Computed values

Task: estimate the rVV10 result for the point defect V_S⁰ (site 6 of 7) in Mo2 Nb2 S7 Se1 (Pm) (24-site supercell).
Answer: density of states N(E) averaged over approximately E_F ± 0.4 eV 0.534 states/eV per atom

Task: estimate the HISS result for an isolated sheet of orthorhombic silicon diarsenide (Pbam) (layer count 1).
Answer: calculated direct gap E_g,dir 2.392 eV